Computed values

HSEsol+SOC run on Te2 Zr1 in #166, sheet, layer number N = 1 finished: D(E) averaged from about 0.2 eV below to about 0.2 eV above EF = 0.218 states/eV per atom